Computed values

compound, symmetry, functional, result, experiment
Au5Sn, F-43m, r²SCAN, enthalpy of formation 0.12 eV/atom, "Au5Sn (ζ′, hcp, R32): formation enthalpy -34.8 kJ/mol"
NbW3, Pm-3m, r²SCAN, "near-Fermi-level density of states (DOS, window half-width ≈ 0.2 eV) 1.396 states/eV per atom; Fermi velocity averaged over the Fermi surface 3.514 10⁵ m/s", -